gaseous triisopropylaluminium (Al(iPr)3), Al atom (bonded to 3 C), isolated molecule
functional: RPBE ΔSCF on r2SCAN+rVV10 geometries
remark: its lab check passed, but lacked some of these elements; its calibration, in a metal, may not carry over
Al 2p3/2 CEBE (vs. vacuum, calibrated to one measured line): 78.63 eV